Simulation summary

| Formula | Space group | Theory | Remark | net magnetic moment μ [Bohr magnetons per atom] |
|---|---|---|---|---|
| Cd8Te7Se | F-43m | r2SCAN+rVV10 | - | 0.0 |
| Li4Sc2O5 | Cmmm | DFT-r2SCAN | - | 0.0 |
| B4 MgSe | - | r2SCAN+rVV10 | - | 0.0 |
| Cs2HfTe3O12 | R-3m | DFT-r2SCAN | - | 0.0 |
| Mg3Al2Se6 | R3 | DFT-HSE06 | - | 0.0 |
| monoclinic N2O4 | - | optB86b-vdW | - | 0.0 |
| Sr3CrN3 | P6_3/m | DFT-r2SCAN | - | 0.0 |
| Zr3BeN | Cmcm | DFT-r2SCAN | - | 0.0 |
| Cu2Ga2SeS3 | C2 | DFT-r2SCAN | - | 0.0 |
| Mn3Ga2Al2 | C2/m | DFT-r2SCAN | - | 0.0 |
| wurtzite MgTe | P6_3mc | HSEsol | - | 0.0 |
| ordered GeTe0.5S0.5 | P2_1/m | DFT-HSE06 | - | 0.0 |
| Hf2CN | R-3m | optB86b-vdW | - | 0.0 |
| CdSnO3 | Pnma | DFT-r2SCAN | - | 0.0 |
| Ca5Al2 | Ibam | DFT-r2SCAN | - | 0.0 |
| MgNi3P2 | C2/m | DFT-r2SCAN | - | 0.0 |
| Mn6Ni16Si7 | Fm-3m | DFT-r2SCAN | - | 0.0 |
| tau-boride Co21Al2B6 | - | DFT-r2SCAN | - | 0.9 |
| AgTe5 | P-1 | r2SCAN+rVV10 | - | 0.0 |
| Sr3AlSbO7 | I4mm | DFT-HSE06 | - | 0.0 |
| hexagonal perovskite RbMgH3 | P6_3/mmc | DFT-r2SCAN | - | 0.0 |
| TaNi4Al3 | R-3m | r2SCAN+rVV10 | - | 0.0 |
| LaNb2Ge2 | I4/mmm | DFT-r2SCAN | - | 0.0 |
| KBa2O | Cmme | r2SCAN+rVV10 | the magnetic order is undecided | 0.0 |